interstitial H near the interface of SiO2 on Si(001) (model 2), 5.3 Å into the amorphous SiO2 from interface 1, bonded to 1 O at charge +1, bonded to 1 Si at charge -1
functional: TASK
remark: one site in one model; a metastable level in HSE06; the same calculation in HSE06 missed its lab check
ε(+1/0) − E_VBM, Si: 0.93 eV

Si(110) with a SiO2 interlayer beneath HfO2, Si dangling bond (backed by three Si, a centre of the Pb family) near the interface, interface 1 (SiO2 on the upper Si(110) face), 0.9 Å into the Si
functional: DFT (r2SCAN)
remark: one site in one model; the same calculation in HSE06 failed its lab check
ε(+1/0) − E_VBM, Si: 0.08 eV